Computed values

RbGeF3 (R3m) by DFT-r2SCAN → theoretical density 3.61 g/cm^3, atomization energy per atom 4.03 eV per atom
GeTe (Cmc21) by r²SCAN+D4 → theoretical density 5.79 g/cm^3, formation energy ΔEcp relative to the most competing phases 45 meV/atom; vs expt.: GeTe (R3m): density = 6.14 g/cm³
LiMgMn2GeAs (Pmm2) by DFT-r2SCAN → theoretical density 4.23 g/cm^3, formation energy ΔEcp relative to the most competing phases 96 meV/atom, atomization energy per atom 3.19 eV per atom
Pb2MnO4 (P-421c) by r²SCAN+U → theoretical density 8.28 g/cm^3, formation energy ΔEcp relative to the most competing phases 4 meV/atom
Si2TeSe3 (C2) by r²SCAN+rVV10 → theoretical density 4.22 g/cm^3, formation energy ΔEcp relative to the most competing phases 16 meV/atom, atomization energy per atom 3.76 eV per atom
KNaCuAsO4 (I-4) by r²SCAN+rVV10 → theoretical density 4.05 g/cm^3, formation energy ΔEcp relative to the most competing phases 58 meV/atom, atomization energy per atom 4.13 eV per atom
K4Zn2Sn12Ge9 (P42/mmc) by DFT-r2SCAN → theoretical density 5.06 g/cm^3, formation energy ΔEcp relative to the most competing phases 19 meV/atom, atomization energy per atom 3.14 eV per atom
SiB4P3 (P-43m) by DFT-r2SCAN → theoretical density 2.86 g/cm^3, formation energy ΔEcp relative to the most competing phases 158 meV/atom, atomization energy per atom 5.19 eV per atom, DOS at the Fermi level 0.27 per eV per atom
Hf3Mn (Cmcm) by DFT-r2SCAN → theoretical density 12.08 g/cm^3, formation energy ΔEcp relative to the most competing phases 78 meV/atom, atomization energy per atom 5.57 eV per atom, DOS at the Fermi level 0.72 per eV per atom
Tc7C (R-3) by DFT-r2SCAN → theoretical density 10.94 g/cm^3, formation energy ΔEcp relative to the most competing phases 44 meV/atom, atomization energy per atom 6.42 eV per atom, DOS at the Fermi level 0.95 per eV per atom
scandium monocarbide (ScC) (R-3c) by DFT-r2SCAN → theoretical density 3.67 g/cm^3, atomization energy per atom 6.34 eV per atom, DOS at the Fermi level 0.586 per eV per atom; vs expt.: ScC (hexagonal): density = 3.577 g/cm³ (X-ray)
Ir2Si (Fm-3m) by DFT-r2SCAN → theoretical density 15.52 g/cm^3, formation energy ΔEcp relative to the most competing phases 31 meV/atom, atomization energy per atom 6.84 eV per atom, DOS at the Fermi level 0.78 per eV per atom; vs expt.: Ir2Si (Pnma): density = 17.066 g/cm³ (X-ray)
Tm2W3O12 (Pba2) by r²SCANh → theoretical density 6.55 g/cm^3, formation energy ΔEcp relative to the most competing phases 19 meV/atom
SrZnSbI (P-3m1) by DFT-r2SCAN → theoretical density 4.86 g/cm^3, formation energy ΔEcp relative to the most competing phases 13 meV/atom, atomization energy per atom 2.87 eV per atom
ScHfTiN3 (Imm2) by DFT-r2SCAN → theoretical density 8.02 g/cm^3, formation energy ΔEcp relative to the most competing phases 35 meV/atom, atomization energy per atom 6.93 eV per atom, DOS at the Fermi level 0.34 per eV per atom
Cs4CdTe3 (P4_2/mnm) by r²SCAN+rVV10 → theoretical density 4.48 g/cm^3, formation energy ΔEcp relative to the most competing phases 74 meV/atom, atomization energy per atom 2.58 eV per atom
Ba2HfNbO6 (Fm-3m) by r²SCAN+rVV10 → theoretical density 7.59 g/cm^3, formation energy ΔEcp relative to the most competing phases 34 meV/atom, atomization energy per atom 6.92 eV per atom, DOS at the Fermi level 0.23 per eV per atom
Ag3Ga2Al4 (P-3m1) by DFT-r2SCAN → theoretical density 6.35 g/cm^3, formation energy ΔEcp relative to the most competing phases 26 meV/atom, atomization energy per atom 3.19 eV per atom, DOS at the Fermi level 0.23 per eV per atom
Sr2YN2 (P-3m1) by DFT-r2SCAN → theoretical density 4.31 g/cm^3, formation energy ΔEcp relative to the most competing phases 62 meV/atom, atomization energy per atom 4.59 eV per atom, DOS at the Fermi level 0.15 per eV per atom
MgHf3CN3 (Pm-3m) by DFT-r2SCAN → theoretical density 11.04 g/cm^3, formation energy ΔEcp relative to the most competing phases -22 meV/atom, atomization energy per atom 6.99 eV per atom, DOS at the Fermi level 0.11 per eV per atom
Au8Si3 (Ibam) by DFT-r2SCAN → theoretical density 14.04 g/cm^3, formation energy ΔEcp relative to the most competing phases 175 meV/atom, atomization energy per atom 3.60 eV per atom, DOS at the Fermi level 0.33 per eV per atom
Zr2TaNb6Pb (P4/mmm) by DFT-r2SCAN → theoretical density 9.63 g/cm^3, formation energy ΔEcp relative to the most competing phases 74 meV/atom, atomization energy per atom 6.08 eV per atom, DOS at the Fermi level 1.16 per eV per atom
RhPS (P2_13) by r²SCAN+rVV10 → theoretical density 6.11 g/cm^3, formation energy ΔEcp relative to the most competing phases 17 meV/atom, atomization energy per atom 5.02 eV per atom; vs expt.: RhPS (pyrite type): density = 6.14 g/cm³ (298 K, X-ray density)
Nd3GeS2 (Immm) by DFT-r2SCAN → theoretical density 6.19 g/cm^3, formation energy ΔEcp relative to the most competing phases -7 meV/atom, DOS at the Fermi level 0.28 per eV per atom
K2BeSi4 (F-43m) by DFT-r2SCAN → theoretical density 2.09 g/cm^3, formation energy ΔEcp relative to the most competing phases 81 meV/atom, atomization energy per atom 3.45 eV per atom
FeAl2V3O12 (C2/m) by r²SCAN+U → theoretical density 3.82 g/cm^3, formation energy ΔEcp relative to the most competing phases 27 meV/atom
Na2AgAuSe2 (C2/m) by DFT-r2SCAN → theoretical density 5.29 g/cm^3, formation energy ΔEcp relative to the most competing phases 37 meV/atom, atomization energy per atom 2.95 eV per atom
CoBe6 (R-3) by DFT (LDA) → theoretical density 3.42 g/cm^3, formation energy ΔEcp relative to the most competing phases 82 meV/atom, DOS at the Fermi level 0.35 per eV per atom
CoNiGa8 (I4/mmm) by DFT-r2SCAN → theoretical density 6.64 g/cm^3, atomization energy per atom 3.31 eV per atom, DOS at the Fermi level 0.497 per eV per atom
Fe8Co7Pd (Pm-3m) by DFT-r2SCAN → theoretical density 8.52 g/cm^3, formation energy ΔEcp relative to the most competing phases 44 meV/atom, atomization energy per atom 4.82 eV per atom, DOS at the Fermi level 0.53 per eV per atom
Ca9Pd (P63/mcm) by DFT-r2SCAN → theoretical density 1.93 g/cm^3, formation energy ΔEcp relative to the most competing phases 18 meV/atom, atomization energy per atom 2.44 eV per atom, DOS at the Fermi level 0.89 per eV per atom
ZrV (Pm-3m) by DFT-r2SCAN → theoretical density 6.04 g/cm^3, formation energy ΔEcp relative to the most competing phases -94 meV/atom, atomization energy per atom 5.28 eV per atom, DOS at the Fermi level 0.48 per eV per atom